1. one aluminum atom on an unsupported, defect-free monolayer of 1T-TiS2: HSE06+rVV10 on r2SCAN+rVV10 geometries (remark: not checked against measurements; assumes that the spin changes freely) through-sheet diffusion barrier from where the atom lands 1.75 eV, cross-layer diffusion barrier from the global-minimum site 2.03 eV
2. hexagonal lanthana, vacant oxygen site, on the O site with 4 La neighbours at a mean 2.39 Å, net spin 0 μB at charge +2 and 1 μB at charge +1, in a metastable form at charge +1: r²SCAN (remark: such values missed their lab check) relaxation energy in charge state +2, from the equilibrium geometry of charge state +1 0.99 eV, Huang–Rhys factor in charge state +2, starting from the geometry of charge state +1 36, energy of the effective phonon mode at charge +2, 1D configuration coordinate for the +2/+1 transition 22 meV, relaxation energy in charge state +1, from the equilibrium geometry of charge state +2 1.01 eV, Huang–Rhys factor in charge state +1, starting from the geometry of charge state +2 36, energy of the effective phonon mode at charge +1, 1D configuration coordinate for the +2/+1 transition 22 meV
3. h-BN in P63/mmc, interstitial H: DD-RSH-CAM (remark: this method missed its lab check) (+/-) transition level above the valence band 3.83 eV, (+/-) transition level below the conduction band 2.90 eV
4. MoSi2 in I4/mmm, interstitial Zn: r²SCAN q_Bader(Zn) -1.28 e, Zn site moment, m(Zn) 0.0 μB, Ω_rel 18.9 Å^3, minimum Zn-Si distance 2.15 angstrom, minimum Zn-Mo distance 2.57 angstrom
5. sphalerite-structure ZnO:(Na,Ga) with 25 at.% Na and 25 at.% Ga relative to all cations, stress-free, one quasi-random Zn24Na12Ga12O48 cell: DFT-LDA (remark: the same calculation in HSE06 missed its lab check) calculated bandgap (counting any defect levels) 0.25 eV
6. gas-phase reaction NbCl4(OSiMe3) → NbCl4 + OSiMe3: a collision-limit estimate on CCSD(T)//PBE0-D3(BJ) (remark: not checked against measurements) log10 of an upper bound on the high-pressure rate constant in s⁻¹ at 200 °C -24.9, log10 of an upper bound on the high-pressure rate constant in s⁻¹ at 300 °C -17.1, log10 of an upper bound on the high-pressure rate constant in s⁻¹ at 400 °C -11.7
7. a-SiC:H (42 at.% H, Si40C44H60), one H2O molecule: transition-state theory on PBE0-D3(BJ) on r2SCAN+rVV10 geometries (remark: not checked against measurements; the glass is a bond-switching model; uncertain by an order of magnitude or more; a real film may be far more permeable; in some cells a lower path may be missing, or what the saddle joins is unconfirmed, or the barrier is only a lower bound for its path) log10 P (P in mol m⁻¹ s⁻¹ Pa⁻¹, dilute gas, 200 °C, median of 5 cells) -26.8, log10 P (P in mol m⁻¹ s⁻¹ Pa⁻¹, dilute gas, 400 °C, median of 5 cells) -23.5
8. a bilayer of H-WSTe (Te-W-S from the bottom) on WSe2 in AbA BcB stacking, sites lettered from the bottom, anions in capitals, strained to a common lattice: optB86b-vdW (remark: not checked against measurements; sensitive to the choice of valence shells) vertical distance between the nearest atomic planes of adjacent layers 3.424 angstrom
9. C2H5* + O* → CH3CH* + OH* on Rh(111): harmonic transition-state theory on optB88-vdW//rev-vdW-DF2 (remark: the same calculation in rev-vdW-DF2 missed its lab check on barriers) log10 of the forward rate constant in site⁻¹ s⁻¹ at 200 °C and unit coverages -0.9, log10 of the forward rate constant in site⁻¹ s⁻¹ at 300 °C and unit coverages 1.5, log10 of the forward rate constant in site⁻¹ s⁻¹ at 400 °C and unit coverages 3.2, lg(k_rev/s⁻¹) at 300 °C, site-normalised, unit coverages 1.8
10. amorphous InGaZnO4, Zn atom (bonded to 4 O; 3.17 Å from the defect) at interstitial H (charge -1; as a hydroxyl; nearest metals Zn at 2.3 Å, Zn at 2.5 Å, Ga at 2.6 Å, Zn at 2.6 Å and Ga at 2.7 Å): LAK on r2SCAN geometries (remark: such values missed their lab check; a learned potential made the glass; metals trap two of the electrons, and in HSE06 such forms are almost never as stable as charge +1) nuclear quadrupole coupling constant C_Q of ⁶⁷Zn 22.3 MHz
11. bare TiN(100), reaction C4H9S* + H2 → BuSH + H* at a full inhibitor layer of butanethiol (bound by BuSH → C4H9S* + ½ H2; 5.6 per nm²), 1.78 nm² cell: rev-vdW-DF2//r2SCAN+rVV10 (remark: r2SCAN+rVV10 missed its lab check on layers' densities and losses; a higher saddle may lie on the way; an unconfirmed saddle) ΔE_TS (vs. separated reactants) 0.69 eV, largest on-path barrier, referenced to a local minimum along the path 0.23 eV
12. a-SiO2 with an OH site density of 4.1 sites/nm², reaction O-H* + HfI4 → O-HfI3* + HI at a full inhibitor layer of (dimethylamino)trimethylsilane (bound by SiMe3(NMe2) + H* → SiC3H9* + C2H7N; 2.8 per nm²), 1.45 nm² cell, gas at 10 Pa: transition-state theory on rev-vdW-DF2//r2SCAN+rVV10 (remark: not checked against measurements; an unconfirmed saddle; one patch of a glass that a learned potential made; the slab has a lower form; with estimated vibrations) log10 of the site-normalized net reaction rate in s⁻¹ at 150 °C, with competing channels neglected -21.8, log10 of the site-normalized net reaction rate in s⁻¹ at 250 °C, with competing channels neglected -17.9, log10 of the site-normalized net reaction rate in s⁻¹ at 350 °C, with competing channels neglected -15.2
13. the reaction CHNH* → CH* + NH* on Cu(111): RPBE//rev-vdW-DF2 (remark: not checked against measurements) reaction energy at infinite separation of the adsorbed species 0.89 eV
14. first-order saddle point on the gas-phase protolysis pathway from SnCl4 + HI to SnCl3I + HCl, singlet path: ωB97X-D3(BJ) Sn···Cl separation in the bond undergoing cleavage 2.49 angstrom, MBO(Sn–Cl) for the breaking bond 0.65, H···I separation in the bond undergoing cleavage 1.86 angstrom, MBO(H–I) for the breaking bond 0.51, Sn-I distance (forming bond) 2.88 angstrom, Mayer bond order (MBO) of the Sn–I bond being formed 0.66
15. CH3C(C)CH* on W(110): rev-vdW-DF2 net QTAIM charge on the adsorbate -1.57 e, adsorption-induced work function change at a coverage of one adsorbate per 1.14 nm² -0.55 eV, upper end of the adsorbate's harmonic vibrational spectrum 3031 cm⁻¹
16. a-InGaZnO (In:Ga:Zn = 4:1:1), In atom (bonded to 6 O; 3.75 Å from the defect) at an O vacancy (charge +2; the missing O was bonded to 3 In and 1 Ga; nearest metals In at 2.2 Å, In at 2.4 Å, Ga at 2.6 Å, In at 2.8 Å and In at 3.8 Å): LAK on r2SCAN geometries (remark: such values missed their lab check, which had only other elements; a learned potential made the glass) ¹¹⁵In C_Q 264 MHz
17. disordered RuO2 layer on Ru(0001), with 3.8 OH per nm² (a model of ruthenium's native oxide), HfCl4 adsorbed on a full inhibitor layer of aniline (bound by aniline + OH* → C6H6N* + H2O; 3.8 per nm²), less one molecule per cell,, 1.57 nm² cell: transition-state theory on r2SCAN+rVV10 (remark: not checked against measurements; its electronic state is in doubt; one patch of a glass that a learned potential made; with estimated vibrations) E_a(molecular desorption, 250 °C) in the Arrhenius rate law 1.50 eV, log10 of the pre-exponential for desorption of the adsorbed molecule without reaction, in s⁻¹, at 250 °C 18.7, log10 of the molecular desorption rate constant in s⁻¹ at 150 °C 0.8, log10 of the molecular desorption rate constant in s⁻¹ at 250 °C 4.2, log10 of the molecular desorption rate constant in s⁻¹ at 350 °C 6.6
18. Si (Fd-3m) with Ge on 3.12% of the Si sites (1.5×10²¹ cm⁻³), periodic array of neutral dopants, at the undoped r2SCAN lattice, no spin-orbit coupling: r²SCAN (remark: not checked against measurements) doping-induced valence band edge shift (aligned at the host cores) 0.017 eV, valence-band-edge spectral weight after doping 99 %, fraction of the valence band edge state on germanium 4.9 %, CBM shift upon doping, with host-core alignment 0.007 eV, CBM spectral weight 99 %, Ge contribution to the conduction band minimum 4.0 %
19. the gas-phase dissociative ionization e⁻ + Rh(C2H4)(CO) → Rh(CO)⁺ + C2H4 + 2 e⁻: ωB97M-V//ωB97X-D3(BJ) (remark: not checked against measurements) thermochemical threshold at 0 K 8.90 eV
20. single N-for-Ru substitution in the terminating Al/Ru plane of RuAl(110), N relaxes off the site: BEEF-vdW on rescaled rev-vdW-DF2 geometries (remark: the same calculation in rev-vdW-DF2 missed its lab check on pure metals) N-on-Ru defect formation energy E_f (chemical potentials: gas-phase NH3 − 3/2 H2 for N, elemental solid for Ru) 1.30 eV, energy change on moving the impurity to this site from an equivalent site 4.2 Å below the surface -1.75 eV
21. an isolated pair of neutral Sr and Pb atoms, lowest electronic state found: scalar-relativistic r2SCAN HOMO level at 2.4 Å separation -3.49 eV, HOMO level at 2.6 Å separation -3.60 eV, HOMO level at 2.8 Å separation -3.71 eV
22. elementary step CH2CH2OH* + * → CH2CHOH* + H* on Ir(111): optB88-vdW//rev-vdW-DF2 (remark: the same calculation in rev-vdW-DF2 missed its lab check) activation barrier relative to the adsorbed reactant 0.64 eV
23. monoclinic HZO in Pc, no. 7, gallium at the hafnium position, polar orthorhombic phase, Hf and Zr in alternate (001) planes, charge -2, spin 1/2, about C1 symmetry, nucleus: Zr with 7 O at 2.01 to 2.29 Å, 3.46 Å from the atom with the most spin: PBEsol on HSE06 geometries (remark: this charge is never the stable one; the isotropic part is numerically unsure by about 3 MHz; the isotropic part lacks core polarization) ⁹¹Zr isotropic hyperfine coupling constant -5.26 MHz
24. dissociative attachment of a free electron to AuCl2 (gas phase, products AuCl⁻ and Cl): ωB97M-V//ωB97X-D3(BJ) (remark: not checked against measurements) thermochemical threshold at 0 K 0.33 eV
25. amorphous Ga-Zn oxide (Ga:Zn = 1:5), O atom (bonded to 1 Ga and 2 Zn; 2.97 Å from the defect) at an O vacancy holding one H (charge +1; as H on metal; the missing O was bonded to 4 Zn; nearest metals Zn at 1.8 Å, Zn at 1.9 Å, Zn at 1.9 Å, Zn at 2.7 Å and Ga at 3.8 Å): LAK on r2SCAN geometries (remark: such values missed their lab check; a learned potential made the glass) ¹⁷O quadrupolar coupling constant C_Q -3.42 MHz
26. reaction Al(C2H5)(Cp)* → Al(Cp)* + C2H5* on Al-terminated γ-TiAl(110): r2SCAN+rVV10//rev-vdW-DF2 (remark: the same calculation in rev-vdW-DF2 missed its lab check; the saddle has no imaginary mode on a rigid slab; the slab's lower magnetic state isn't used) activation barrier relative to the adsorbed reactant 0.04 eV
27. gaseous SnMe3(OiPr), name: isopropoxotrimethyltin: B2GP-PLYP-D3(BJ)//ωB97X-D3(BJ) (remark: not checked against measurements; the ion is at best metastable) AEA -0.34 eV, VDE of the anion 1.31 eV
28. cubic diamond (carbon), complex formed by germanium on a lattice site and the vacancy, net spin 1 μB at charge +1 and 2 μB at charge 0: HSE (remark: such values missed their lab check) emission bandwidth at 0 K for electron capture by a center of charge +1 0.21 eV, luminescence band width at 0 K for capture of a hole by the defect with charge 0 0.20 eV
29. gas-phase dissociation SeMe(NHMe)⁺ → Se(NHMe) + CH3⁺: ωB97M-V//ωB97X-D3(BJ) (remark: not checked against measurements) ΔE_diss(0 K) 4.48 eV
30. hydrogen-covered Si(001) (2×1 reconstruction, lateral strain +1.5%), neutral Sn atom on Si's site, 2.44 nm² cell: r2SCAN+rVV10 (remark: its k-points omit Γ, so the gap may be too wide) highest occupied level of the slab (with Sn in the top atomic layer, relative to vacuum) -5.00 eV, lowest unoccupied level of the slab (with Sn in the top atomic layer, relative to vacuum) -3.73 eV, highest occupied level of the slab (with Sn in the second atomic layer, relative to vacuum) -5.00 eV, lowest unoccupied level of the slab (with Sn in the second atomic layer, relative to vacuum) -3.73 eV
31. fluorinated monoclinic HfO2(-111), with 18.3 F per nm², reaction Hf* + F* + HCOOH(g) → Hf(HCOO)* + HF(g) at a top Hf atom (originally bonded to already come out onto the surface, 6.3 Å from its site, and has 6 F), in a rebuilt form of the surface, 1.31 nm² cell: r2SCAN+rVV10 (remark: not checked against measurements; the surface has many rebuilt forms, and lower ones may exist; the surface is metastable, as it has a lower form) reaction energy of the ligand's uptake -0.08 eV
32. unimolecular decomposition of AlOCl2(g) to AlCl2(g) and O(g): ωB97M-V//ωB97X-D3(BJ) (remark: not checked against measurements) ΔE_diss(0 K) 4.64 eV